Computed values

Within PBEsol on HSE06 geometries, a germanium–magnesium defect pair (GeAl–MgAl) in α-Al2O3 (charge -1, spin 1/2, about C3 symmetry, nucleus: Al with 6 O at 1.84 to 1.99 Å, 3.5 Å from the atom with the most spin, mean of 3 alike) (remark: this charge is never the stable one; the isotropic part lacks core polarization) is found to have an isotropic hyperfine parameter a for ²⁷Al of 9.08 MHz and a ²⁷Al anisotropic hyperfine constant b (A∥ = a + 2b) of 0.62 MHz. Within DD-PBE0 on HSE06 geometries, a titanium dopant on an aluminum site (TiAl) in wurtzite AlN (charge 0, spin 1/2, about Cs symmetry, nucleus: Al with 4 N at 1.87 to 1.90 Å, 3.13 Å from the atom with the most spin, mean of 2 alike) (remark: the isotropic part lacks core polarization) is found to have an isotropic hyperfine parameter a for ²⁷Al of 10.6 MHz and a ²⁷Al anisotropic hyperfine constant b (A∥ = a + 2b) of 0.99 MHz.